Computed values

When a surface Ga atom (bonded to 3 O; 2.5 Å below the adsorbate-free surface's top heavy atom) beside reacted Si2H6 (split into H3OSi (with O from the slab, with no bond to the surface) and SiH3 (on O)) on bare a-InGaZnO$_4$ surface (adsorbed at an areal density of 0.86/nm²) is calculated with PBEsol ΔSCF on r2SCAN+rVV10 geometries (remark: its lab check passed, but had no case like this; one small patch, and a learned potential made the glass; other products may be lower), the Ga 2p3/2 BE shift from the substrate signal is -0.03 eV.